Calculations on RuCl₄* + B* → RuCl₃* + BCl* on Ru(0001) predosed to 23.6 B per nm² (in-plane cell area 1.02 nm²) with harmonic transition-state theory on r2SCAN+rVV10//rev-vdW-DF2 (remark: the same calculation in rev-vdW-DF2 missed its lab check on clean surfaces' barriers; the surface itself rearranges; a bond is so stretched that an adsorbate may be little more than its pieces; an adsorbed state may be short-lived; the layer has a lower arrangement that the search missed; the barrier may be far too high, as the path may not begin at the reactant's lowest pose; the search may have missed a lower arrangement of the layer; the barrier may be far too high, as the top wasn't joined to the reactant; the barrier may be too low, as DFT didn't follow the whole path; no saddle, as the path falls straight to the products; may be too fast, as any rise to the separated fragments isn't counted) yield a log10(k_f/s⁻¹) at 200 °C, per site at unit coverages of 4.5, a log10(k_f/s⁻¹) at 300 °C, per site at unit coverages of 6.0 and a log10(k_f/s⁻¹) at 400 °C, per site at unit coverages of 7.1.
Calculations on AlI₃* → AlI₂* + I* on Al/Co-terminated CoAl(110) with 3.3 preadsorbed CH₂CHCH₂ per nm² (in-plane cell area 0.91 nm²) with harmonic transition-state theory on rev-vdW-DF2 (remark: this method missed its lab check on clean surfaces' barriers; the barrier may be too high, as the path starts above the reactants' lowest state; the saddle has no imaginary mode on a rigid slab; may be too fast, as any rise to the separated fragments isn't counted) yield a log10(k_f/s⁻¹) at 200 °C of -2.3, a log10(k_f/s⁻¹) at 300 °C of 0.1, a log10(k_f/s⁻¹) at 400 °C of 1.9 and a log10(reaction probability per collision from the gas) at 300 °C, site blocking by the layer ignored of -0.5.
With harmonic transition-state theory on RPBE//rev-vdW-DF2, we obtain for the reaction Ir(MeCp)(cod)* → Ir(MeCp)* + cod* on Ir(111) precovered with 5.0 O per nm² (1.61 nm² cell, cod: 1,5-cyclooctadiene) (remark: the barrier may be too high, as the path starts above the reactants' lowest state; DFT didn't follow the whole path; may be too fast, as any rise to the separated fragments isn't counted; the reactant is unbound in this method, so this means little) a log10(k_f/s⁻¹) at 200 °C of -17.6, a log10(k_f/s⁻¹) at 300 °C of -12.2 and a log10(k_f/s⁻¹) at 400 °C of -8.3.
With harmonic transition-state theory on RPBE//rev-vdW-DF2, we obtain for H₂O(ads) → OH(ads) + H(ads) on Mo(321) at a CH₂CHCH₂ precoverage of 2.7 nm⁻² (in-plane cell area 1.11 nm²) (remark: the layer rearranges into a higher form than its reference, and a lower one may exist) a log10(k_f/s⁻¹) at 200 °C of 10.8, a log10(k_f/s⁻¹) at 300 °C of 11.1 and a log10(k_f/s⁻¹) at 400 °C of 11.3.
With harmonic transition-state theory on rev-vdW-DF2, we obtain for Br transfer from adsorbed MoOBr₂ to the Mo/Si-terminated tetragonal MoSi₂(110) surface to give MoOBr* and Br* (remark: this method missed its lab check on barriers) a log10(k_f/s⁻¹) at 200 °C of 5.3, a log10(k_f/s⁻¹) at 300 °C of 6.7, a log10(k_f/s⁻¹) at 400 °C of 7.7 and a common logarithm of the rate constant of the back reaction in s⁻¹ per site, at 300 °C and unit coverages of 7.4.
With harmonic transition-state theory on RPBE//rev-vdW-DF2, we obtain for the reaction Al(CH₃)₃* → Al(CH₃)₂* + CH₃* on the Al/Ir termination of IrAl(110) precovered by CH₂CHCH₂ at 2.9 per nm² (in-plane cell area 1.02 nm²) (remark: a bond is so stretched that an adsorbate may be little more than its pieces; an adsorbed state may be short-lived; it may split as it lands; no saddle, as the path falls straight to the products) a log10(k_f/s⁻¹) at 200 °C of 11.7, a log10(k_f/s⁻¹) at 300 °C of 11.9 and a log10(k_f/s⁻¹) at 400 °C of 12.0.
With harmonic transition-state theory on RPBE//rev-vdW-DF2, we obtain for the reaction Rh(cyclo[CH2CH2CHCHCH2CHCHCH])(acac)* → Rh(acac)* + cyclo[CH2CH2CHCHCH2CHCHCH]* on Rh(211) (acac: acetylacetonate) (remark: an adsorbate's ring lies on the surface, and has nearly left its metal) a log10(k_f/s⁻¹) at 200 °C of 7.9, a log10(k_f/s⁻¹) at 300 °C of 8.8 and a log10(k_f/s⁻¹) at 400 °C of 9.3.
Calculations on SiH₃N(CH₃)₂(ads) → SiH₂N(CH₃)₂(ads) + H(ads) on TaSi₂(10-12) (Si termination, Si precoverage 11.8 nm⁻²) (in-plane cell area 1.53 nm²) with harmonic transition-state theory on RPBE//rev-vdW-DF2 (remark: the saddle has no imaginary mode on a rigid slab; may be too fast, as any rise to the separated fragments isn't counted) yield a log10(k_f/s⁻¹) at 200 °C of 3.8, a log10(k_f/s⁻¹) at 300 °C of 5.2, a log10(k_f/s⁻¹) at 400 °C of 6.1 and a log10 of the reaction probability per gas-surface collision at 300 °C of -12.4.
With harmonic transition-state theory on RPBE//rev-vdW-DF2, we obtain for CH₂CCH(a) → CH₂C(a) + CH(a), RuAl(110), Al/Ru termination a log10(k_f/s⁻¹) at 200 °C of 3.0, a log10(k_f/s⁻¹) at 300 °C of 4.7, a log10(k_f/s⁻¹) at 400 °C of 6.0 and a common logarithm of the rate constant of the back reaction in s⁻¹ per site, at 300 °C and unit coverages of -0.2.
Calculations on CHCHCHCHCH* → CHCHCHCH* + CH* on Al-terminated Ni₂Al₃(10-11) with harmonic transition-state theory on rev-vdW-DF2 (remark: this method missed its lab check on barriers) yield a log10(k_f/s⁻¹) at 200 °C of 4.1, a log10(k_f/s⁻¹) at 300 °C of 5.8, a log10(k_f/s⁻¹) at 400 °C of 6.9 and a common logarithm of the rate constant of the back reaction in s⁻¹ per site, at 300 °C and unit coverages of -0.2.
Calculations on the CH₃NH₂* → CH₃* + NH₂* step on Al-terminated D0₂₃ ZrAl₃(110) with harmonic transition-state theory on RPBE//rev-vdW-DF2 yield a log10(k_f/s⁻¹) at 200 °C of -2.2, a log10(k_f/s⁻¹) at 300 °C of 0.7, a log10(k_f/s⁻¹) at 400 °C of 2.7, a common logarithm of the rate constant of the back reaction in s⁻¹ per site, at 300 °C and unit coverages of -10.5 and a log10 of the reaction probability per gas-surface collision at 300 °C of -10.7.
Calculations on surface decomposition of CH₃CCH₂* to CH₃CCH* + H* on the Al termination of NiAl(100) with harmonic transition-state theory on RPBE//rev-vdW-DF2 yield a log10(k_f/s⁻¹) at 200 °C of 7.9, a log10(k_f/s⁻¹) at 300 °C of 8.8, a log10(k_f/s⁻¹) at 400 °C of 9.4 and a common logarithm of the rate constant of the back reaction in s⁻¹ per site, at 300 °C and unit coverages of 5.2.
Calculations on the reaction Pt(C2H5)F5* → Pt(C2H4)F5* + H* on Pt(111) with harmonic transition-state theory on r2SCAN+rVV10//rev-vdW-DF2 (remark: the same calculation in rev-vdW-DF2 missed its lab check on barriers; further bonds break past the saddle) yield a log10(k_f/s⁻¹) at 200 °C of 3.9, a log10(k_f/s⁻¹) at 300 °C of 5.3, a log10(k_f/s⁻¹) at 400 °C of 6.4 and a common logarithm of the rate constant of the back reaction in s⁻¹ per site, at 300 °C and unit coverages of 7.2.
With harmonic transition-state theory on r2SCAN+rVV10//rev-vdW-DF2, we obtain for the elementary step CF₂C(O)CHC(CF₃)O* → CF₃C(O)CHC(CF)O* + F* on the Al/Cu-terminated θ-CuAl₂(101) surface (remark: the same calculation in rev-vdW-DF2 missed its lab check on barriers; the saddle has no imaginary mode on a rigid slab) a log10(k_f/s⁻¹) at 200 °C of 9.8, a log10(k_f/s⁻¹) at 300 °C of 10.1, a log10(k_f/s⁻¹) at 400 °C of 10.3 and a common logarithm of the rate constant of the back reaction in s⁻¹ per site, at 300 °C and unit coverages of -11.1.
With harmonic transition-state theory on optB88-vdW//rev-vdW-DF2, we obtain for the reaction HfCp(NH)Cl2* → Hf(HCl)CpNCl* on Hf/N-terminated HfN(100) (remark: the same calculation in rev-vdW-DF2 missed its lab check on barriers; no saddle, and the path may rise further) a log10(k_f/s⁻¹) at 200 °C of -18.6, a log10(k_f/s⁻¹) at 300 °C of -12.8, a log10(k_f/s⁻¹) at 400 °C of -8.7 and a log10(k_−1/s⁻¹), reverse step, T = 300 °C of 11.6.
With harmonic transition-state theory on optB88-vdW//rev-vdW-DF2, we obtain for WF₆* dissociation into WF₅* and F* on the Si-terminated (112) surface of tetragonal WSi₂ with 18.5 preadsorbed W atoms per nm² (in-plane cell area 1.24 nm²) (remark: the same calculation in rev-vdW-DF2 missed its lab check on clean surfaces' barriers; an adsorbed state may be short-lived; it may split as it lands; the layer is metastable; only an estimate, as no saddle converged; may be too fast, as any rise to the separated fragments isn't counted) a log10(k_f/s⁻¹) at 200 °C of 12.4, a log10(k_f/s⁻¹) at 300 °C of 12.5 and a log10(k_f/s⁻¹) at 400 °C of 12.5.
With harmonic transition-state theory on RPBE//rev-vdW-DF2, we obtain for SiCl₂N(CH₃)₂(a) → N(CH₃)₂(a) + SiCl₂(a), Ti₅Si₃(0001), Si/Ti termination (remark: the program warned about an electronic state) a log10(k_f/s⁻¹) at 200 °C of 0.4, a log10(k_f/s⁻¹) at 300 °C of 2.8, a log10(k_f/s⁻¹) at 400 °C of 4.5 and a common logarithm of the rate constant of the back reaction in s⁻¹ per site, at 300 °C and unit coverages of 2.3.
Calculations on the dissociation of adsorbed CH₂ into adsorbed CH and H on the Co/Si-terminated CoSi₂(110) surface with harmonic transition-state theory on optB88-vdW//rev-vdW-DF2 (remark: the same calculation in rev-vdW-DF2 missed its lab check on barriers; a much lower path may exist) yield a log10(k_f/s⁻¹) at 200 °C of 0.6, a log10(k_f/s⁻¹) at 300 °C of 2.8, a log10(k_f/s⁻¹) at 400 °C of 4.4 and a common logarithm of the rate constant of the back reaction in s⁻¹ per site, at 300 °C and unit coverages of 6.5.
Calculations on SiH₄(a) → SiH₃(a) + H(a) on Si-terminated Mo₃Si(110) predosed to a coverage of 7.4 Br atoms/nm² (in-plane cell area 1.35 nm²) with harmonic transition-state theory on optB88-vdW//rev-vdW-DF2 (remark: the same calculation in rev-vdW-DF2 missed its lab check on clean surfaces' barriers) yield a log10(k_f/s⁻¹) at 200 °C of 1.9, a log10(k_f/s⁻¹) at 300 °C of 3.4, a log10(k_f/s⁻¹) at 400 °C of 4.5 and a log10(reaction probability per collision from the gas) at 300 °C, site blocking by the layer ignored of -8.2.
Calculations on CHNH* dissociating to CH* + NH* on Al/Cu-terminated η2 CuAl(001) in the b < c < a axis convention with harmonic transition-state theory on rev-vdW-DF2 (remark: this method missed its lab check on barriers) yield a log10(k_f/s⁻¹) at 200 °C of -2.6, a log10(k_f/s⁻¹) at 300 °C of 0.2, a log10(k_f/s⁻¹) at 400 °C of 2.1 and a common logarithm of the rate constant of the back reaction in s⁻¹ per site, at 300 °C and unit coverages of 0.2.
Calculations on the dissociation of adsorbed CH₃NC(CH₃)N into adsorbed CH₃CNCH₃ and N on Ni/Si-terminated NiSi(010) (b < a < c setting) with harmonic transition-state theory on optB88-vdW//rev-vdW-DF2 (remark: the same calculation in rev-vdW-DF2 missed its lab check on barriers) yield a log10(k_f/s⁻¹) at 200 °C of 2.4, a log10(k_f/s⁻¹) at 300 °C of 4.1, a log10(k_f/s⁻¹) at 400 °C of 5.4 and a common logarithm of the rate constant of the back reaction in s⁻¹ per site, at 300 °C and unit coverages of -0.6.
Calculations on the reaction Si2Cl6* → SiCl2SiCl3* + Cl* on Si-terminated C54-TiSi2(111) precovered with 3.3 (Cp) per nm² (in-plane cell area 1.82 nm²) with harmonic transition-state theory on RPBE//rev-vdW-DF2 (remark: the barrier may be too high, as the path starts above the reactants' lowest state; the barrier may be too low, as DFT didn't follow the whole path; may be too fast, as any rise to the separated fragments isn't counted; the reactant is unbound in this method, so this means little) yield a log10(k_f/s⁻¹) at 200 °C of -9.6, a log10(k_f/s⁻¹) at 300 °C of -5.6 and a log10(k_f/s⁻¹) at 400 °C of -2.8.
With harmonic transition-state theory on rev-vdW-DF2, we obtain for the CH₂CH* → CH₂* + CH* step on the ScSi(010) slab with Sc and Si in its terminating layer (bulk axis order c < a < b) (remark: this method missed its lab check on barriers) a log10(k_f/s⁻¹) at 200 °C of -3.3, a log10(k_f/s⁻¹) at 300 °C of -0.5, a log10(k_f/s⁻¹) at 400 °C of 1.5 and a common logarithm of the rate constant of the back reaction in s⁻¹ per site, at 300 °C and unit coverages of 3.1.
With harmonic transition-state theory on rev-vdW-DF2, we obtain for the reaction Sc(Me-amd)Cp2* → Sc(cyclo[CCHCHCHCH])(Me-amd)(Cp)* + H* on Al/Sc-terminated Al3Sc(111) precovered with 2.0 (Cp) per nm² (2.03 nm² cell, Me-amd: N,N'-dimethylacetamidinate) (remark: this method missed its lab check on clean surfaces' barriers; may be too fast, as any rise to the separated fragments isn't counted) a log10(k_f/s⁻¹) at 200 °C of 0.4, a log10(k_f/s⁻¹) at 300 °C of 2.4 and a log10(k_f/s⁻¹) at 400 °C of 3.9.